DFT results

Task: estimate the PET-OMat-S (machine-learned potential) result for a neutral In antisite on the Al site (next to 10 Al and 2 In) in InAl8 (space group #139) (27-atom host supercell, Al-rich regime).
Answer: E_form -0.09 eV

Task: estimate the DFT-r2SCAN result for Zr3TaAl2C2 (space group #8).
Answer: D_calc 6.714 g/cm^3, mean nearest-neighbour distance 2.406 Å, a-axis lattice constant 29.12 Å, unit cell dimension b 3.255 Å, cell length c 5.665 Å and β (conventional cell) 101.2 deg

Task: estimate the DFT-HSE06 result for TaCo4Al3 (space group #139).
Answer: theoretical bandgap 0.00 eV

Task: estimate the DFT-r2SCAN result for the (010) surface of RuSbAs (space group #14) (12.8 Å thin film).
Answer: theoretical min. direct gap 0.328 eV

Task: estimate the SCAN+rVV10 result for the (010) surface of Ag5Cu4 (space group Fmm2) (17.6 Å film).
Answer: DOS near E_F (about ±0.2 eV) 0.252 states/eV per atom

Task: estimate the HSEsol result for the (010) surface of IrB (space group Pnma) (3.8 Å film).
Answer: DOS near E_F (about ±0.4 eV) 0.197 states/eV per atom

Task: estimate the MS0 result for Zr3SSe4Te (space group #156).
Answer: DOS near E_F (about ±0.4 eV) 0.155 states/eV per atom

Q: What does r2SCAN+D3(BJ)-ATM give for Sr substituting for Rb in RbCN5O2 (space group P1) (1 in 4) (remark: doubtful: it includes the strain energy of another functional's geometry)?
A: The substitutional energy is -2.07 eV.